Simulation summary

Q: What does PET-OMat-S (machine-learned potential) give for Al₅Co₂Ru₃ (Cmmm)?
A: The lowest optical phonon at the zone centre (negative if imaginary) is 92.32 cm⁻¹.

Q: What does DFT (PBEsol) give for a sheet of PbHgSe2 (-1.5% biaxial strain in its plane)?
A: The lowest optical phonon at the zone centre (negative if imaginary) is 13.01 cm⁻¹.

Task: estimate the DFT (PBEsol) result for antiperovskite ClLi₃O.
Answer: lowest optical phonon at the zone centre (negative if imaginary) 151.5 cm⁻¹ and mean electronic relative permittivity 3.243

Task: estimate the DFT (PBEsol) result for a nanosheet of SiTe₃Zn.
Answer: lowest optical phonon at the zone centre (negative if imaginary) 23.73 cm⁻¹

Task: estimate the DFT (PBEsol) result for AlAs₄Ga₂In (P4̄m2).
Answer: lowest optical phonon at the zone centre (negative if imaginary) 51.34 cm⁻¹

Task: estimate the DFT (r2SCAN) result for rock-salt MgS (Fm-3m) (+5.4% shear strain between [001] and [110]).
Answer: lowest optical phonon at the zone centre (negative if imaginary) 235.8 cm⁻¹, mean electronic relative permittivity 4.910 and long-wavelength refractive index (mean over directions) 2.216
When unstrained MgS (Fm-3m) is measured, the refractive index is 2.271 (at 589 nm, 298 K). When unstrained MgS (rock-salt, Fm-3m) is measured, the electronic permittivity is 5.11.

Task: estimate the SevenNet-0 (machine-learned potential) result for Br₁₂Cs₄GeSn (R3̄m).
Answer: lowest optical phonon at the zone centre (negative if imaginary) 14.36 cm⁻¹

Task: estimate the SevenNet-0 (machine-learned potential) result for W7Co (C2/m) (remark: not the ground state).
Answer: lowest optical phonon at the zone centre (negative if imaginary) 49.66 cm⁻¹

Q: What does PBE+D3 give for hexagonal Li3P (P63/mmc) (+3% biaxial strain in the (0001) plane, other dimensions held)?
A: The lowest optical phonon at the zone centre (negative if imaginary) is 121.2 cm⁻¹.

Task: estimate the SevenNet-0 (machine-learned potential) result for PtGe3SSe3 (R3m) (remark: doubtful: it relaxed to a cell whose proportions differ from the given one's by over 8%).
Answer: lowest optical phonon at the zone centre (negative if imaginary) -44.39 cm⁻¹

Q: What does PET-MAD-S 1.6+D3(BJ) (machine-learned potential) give for wurtzite ClCu?
A: The lowest optical phonon at the zone centre (negative if imaginary) is 33.52 cm⁻¹.

Q: What does PET-OMat-S (machine-learned potential) give for ordered Hg₀.₅Zn₀.₅Te (R3m)?
A: The lowest optical phonon at the zone centre (negative if imaginary) is 27.48 cm⁻¹.

Q: What does DFT (PBEsol) give for cubic La₂O₃ (Ia3̄) (+0.8% biaxial strain in the (111) plane)?
A: The lowest optical phonon at the zone centre (negative if imaginary) is 76.23 cm⁻¹, the mean electronic relative permittivity is 4.332, the long-wavelength refractive index (mean over directions) is 2.081 and the birefringence (extraordinary less ordinary index) is 0.005.
Experiment gives unstrained La2O3 (P-3m1) an electronic permittivity of 4 (from refractive index squared) and a refractive index of 2.03 (at 589 nm).

Q: What does revPBE give for CuLi₂Sb (F4̄3m) (+1% biaxial strain in the (001) plane)?
A: The lowest optical phonon at the zone centre (negative if imaginary) is 110.5 cm⁻¹.

Q: What does MACE-MPA-0+D3(BJ) (machine-learned potential) give for B₃GaN₂P₂ (Imm2) (+1.6% biaxial strain in the (010) plane, other dimensions held) (remark: doubtful: it relaxed to a cell whose proportions differ from the given one's by over 8%)?
A: The lowest optical phonon at the zone centre (negative if imaginary) is -309.6 cm⁻¹.

Task: estimate the PBE+D3(BJ) result for 1T-HfSe2 (P-3m1) (-1.5% uniaxial strain along [11-20], other dimensions held).
Answer: lowest optical phonon at the zone centre (negative if imaginary) 98.59 cm⁻¹